| Crystal | Theory | Remark | Activation enthalpy at 298 K relative to the separated reactants on the singlet surface [kJ mol⁻¹] |
|---|---|---|---|
| gas-phase protolysis MoH2Cp2 + HI → MoH2CpI + CpH | ωB97M-V//ωB97X-D3(BJ) | this method missed its lab check on activation energies; the saddle lies below the separated products | 94.8 |
| silylation channel of the gas-phase RhCl(CO)2 + Si2H6 reaction leading to Rh(SiH3)(CO)2 + SiH3Cl | PW6B95-D3(BJ)//ωB97X-D3(BJ) | not checked against measurements; the saddle lies below the separated products | -94.4 |